amorphous Si3N4 surface terminated with 4.3 NH2 and 4.3 NH per nm², etch step (*N)3SiF + HF(g) + HF(g) → (*N)2SiF2 + *NH + HF(g) (HF breaking the Si-N back bond, with a second HF as the proton's relay), central Si with r(Si–F) = 1.61 Å and r(Si–N) = 1.74, 1.74, 1.75 Å before reaction, scissile bond 1.74 Å, A_cell = 1.16 nm²; RPBE//r²SCAN+rVV10 (remark: not checked against measurements; its edge-sharing tetrahedra may be unusually reactive; one patch of a glass that a learned potential made; one site of one small amorphous model; the surface is metastable, as it has a lower form); reaction energy from separated reactants to separated products -0.60 eV; reaction energy from separated reactants to adsorbed products -0.72 eV; energy required to desorb the volatile reaction product 0.12 eV
amorphous-phase GeS2, reaction S-S + CH3OH → S-OCH3 + H-S of one molecule with one S-S bond, representative site, S–S bond 2.05 Å, attacked S bound to 1 S and 1 Ge, leaving S bound to 1 S and 1 Ge at 93° to the bond; r²SCAN on r²SCAN+rVV10 geometries (remark: the same calculation in r2SCAN+rVV10 missed its lab check on reaction energies; a learned potential made the glass); overall reaction energy from the free gas molecule and guest-free glass to the product (negative if downhill) 1.11 eV
the reaction CHNH* → CNH* + H* on Si/Ti-terminated Ti5Si3(0001); optB88-vdW//rev-vdW-DF2 (remark: not checked against measurements; the program warned about an electronic state; an adsorbed atom has sunk below the surface); Δ_rE for separately adsorbed species -0.82 eV
SiI3-elimination step cyclo[C(CH3)(SiI3)CHCHCHCH]* → (MeCp)* + SiI3* on an Si-terminated HfSi(210) slab (cell axes ordered b < c < a); r²SCAN+rVV10//rev-vdW-DF2 (remark: not checked against measurements; an adsorbate has partly split); Δ_rE for separately adsorbed species -1.74 eV